First-principles data

hexagonal Al6Zn2Rh (10-10) surface (No. 189), t_film = 18.4 Å | GGA-PBEsol | density of states within about 0.2 eV of the Fermi energy 0.381 states/eV per atom
orthorhombic IrTiO4 (010) surface (No. 31), t_film = 9.1 Å | LDA (remark: doubtful: the average over energy may be far from the value at the Fermi level itself, and can even change the other way) | density of states within about 0.2 eV of the Fermi energy 0.411 states/eV per atom
Fe5Ni (C2/m), (010) surface, 3.6 Å film | HSE (remark: not the ground state) | density of states within about 0.2 eV of the Fermi energy 0.217 states/eV per atom | spin polarization P close to the Fermi level 3.65 % | highest spin magnetic moment among all atomic sites 3.244 Bohr magnetons
Sr2Ag2In (C2/c) | HSE | density of states within about 0.2 eV of the Fermi energy 0.526 states/eV per atom
rhombohedral In2Ti2N (10-11) surface (No. 166), t_film = 10.8 Å | GGA-PBEsol | density of states within about 0.2 eV of the Fermi energy 0.707 states/eV per atom
Ag2Cu3 (P4/nmm), (001) surface, 16.4 Å film | HSE | density of states within about 0.2 eV of the Fermi energy 0.258 states/eV per atom
monoclinic VNb4C5 (No. 12) | HSEsol | density of states within about 0.2 eV of the Fermi energy 0.301 states/eV per atom
Ni4SrP2, slab model of the (001) surface, thickness: approx. 9 Å, indexing: ordered cell, substitution: Ba for outermost Sr | LDA | density of states within about 0.2 eV of the Fermi energy 0.901 states/eV per atom
V3S2 (I4/mmm), sheet, 1 layer | HSE06+D3(BJ) (remark: doubtful) | density of states within about 0.2 eV of the Fermi energy 0.489 states/eV per atom
YGe3 (Cmcm) | r²SCAN | density of states within about 0.2 eV of the Fermi energy 0.292 states/eV per atom
orthorhombic Sn4NiLa2 (010) surface (No. 38), t_film = 11.3 Å | r²SCAN | density of states within about 0.2 eV of the Fermi energy 0.724 states/eV per atom
hexagonal Sn3Ru2Ti3 (No. 189) | TM | density of states within about 0.2 eV of the Fermi energy 0.455 states/eV per atom
tetragonal FeTa5 (101) surface (No. 123), t_film = 12.1 Å | GGA-PBEsol | density of states within about 0.2 eV of the Fermi energy 0.923 states/eV per atom | spin polarization P close to the Fermi level 1.60 % | highest spin magnetic moment among all atomic sites 0.426 Bohr magnetons
tetragonal ScY2Mg (110) surface (No. 99), t_film = 7.4 Å | HISS | density of states within about 0.2 eV of the Fermi energy 1.232 states/eV per atom
rhombohedral Al3Co2 (10-11) surface (No. 166), t_film = 7.1 Å | r²SCAN | density of states within about 0.2 eV of the Fermi energy 0.408 states/eV per atom | spin polarization P close to the Fermi level -0.86 % | highest spin magnetic moment among all atomic sites 1.805 Bohr magnetons
orthorhombic Ga2CuBa (No. 63) | HSE | density of states within about 0.2 eV of the Fermi energy 0.386 states/eV per atom